L12 TiIr3 (space group Pm-3m), Lu atom occupying a Ti lattice site (Lu_Ti), sublattice concentration 1/8 by r2SCAN => lattice constant a 3.876 Å, mean distance from the doped site to its 12 nearest neighbours 2.806 Å, change in volume per atom 1.405 %
rhombohedral Na2TaBiO6 (space group R3) by r2SCAN => lattice constant a 5.573 Å, lattice constant c 13.81 Å
tetragonal YRh2Sn (space group I4/mmm) by r2SCAN => lattice constant a 4.492 Å, lattice constant c 7.137 Å
Th3P4-type Zr3N4 by r2SCAN => lattice constant a 6.777 Å; vs measured: a = 6.74 Å (cubic (c-Zr3N4))
VTe5, P atom occupying a Te lattice site (P_Te) (6-fold site) in a sheet, sublattice concentration 1/30 by r2SCAN => lattice constant a 3.917 Å, lattice constant b 13.44 Å, height between the outermost atoms 5.271 Å, mean distance from the doped site to its 6 nearest neighbours 2.796 Å, change in area per atom -1.913 %
Sr2GeTe4 (space group Ama2), I substituting for Te (site 3 of 3), 1 in 16 by r2SCAN => lattice constant a 11.36 Å, lattice constant b 11.36 Å, lattice constant c 7.990 Å, mean distance from the doped site to its nearest neighbour 2.965 Å, change in volume per atom 1.137 %
rhombohedral Zr2V3Mn (space group R-3m), Nb atom occupying a Zr lattice site (Nb_Zr), sublattice concentration 1/8 by r2SCAN => lattice constant a 5.260 Å, lattice constant c 11.77 Å, mean distance from the doped site to its 16 nearest neighbours 3.008 Å, change in volume per atom -1.084 %
MgCd7Te8 (space group Fmm2) by r2SCAN => lattice constant a 9.258 Å, lattice constant b 18.51 Å, lattice constant c 13.09 Å
GeSb2Te4 (space group R-3m) by PBEsol => lattice constant a 4.252 Å, lattice constant c 38.72 Å; vs measured: a = 4.25, c = 41 Å (trigonal)
delafossite ScCuO2 (space group R-3m), Ag substituting for Sc, 14.3% Ag by r2SCAN => lattice constant a 3.232 Å, lattice constant c 17.22 Å, mean distance from the doped site to its 6 nearest neighbours 2.288 Å, change in volume per atom 1.203 %
chalcopyrite MgSiAs2, Fe atom occupying a Si lattice site (Fe_Si), sublattice concentration 1/8 by r2SCAN => lattice constant a 5.888 Å, lattice constant c 10.85 Å, mean distance from the doped site to its 4 nearest neighbours 2.386 Å, change in volume per atom 0.460 %
Li2YScSe4 (space group P2/m) by r2SCAN => lattice constant a 6.839 Å, lattice constant b 3.964 Å, lattice constant c 6.865 Å
Ti2MnF9 (space group P-3m1) by r2SCAN => lattice constant a 5.580 Å, lattice constant c 6.827 Å
Ca3Pt4Ga2 (space group C2/m) by r2SCAN => lattice constant a 10.44 Å, lattice constant b 4.241 Å, lattice constant c 8.671 Å, density 9.157 g/cm³, mean distance to the nearest neighbour 2.689 Å, β of the conventional cell 100.8 °
rhombohedral KBiSTe (space group R3m) by HSE06 => lattice constant a 4.323 Å, lattice constant c 23.63 Å, density 5.311 g/cm³, mean distance to the nearest neighbour 3.023 Å, shortest distance between two atoms 2.901 Å
monoclinic Rh7Pt5 (space group C2/m) by r2SCAN => lattice constant a 11.59 Å, lattice constant b 3.849 Å, lattice constant c 8.644 Å, β of the conventional cell 116.6 °